First-principles data

Q: What does GGA-PBE give for Sr2TiMoO6 (I4/m) (-4.5% uniaxial strain along [100])?
A: The magnetization M is 0.0 μB per atom.